At the optB88-vdW level, 3R-InSe (+2% [0001] uniaxial strain) shows a wavenumber of the lowest-lying optical phonon at the Brillouin zone centre (negative if imaginary) of 41.75 1/cm.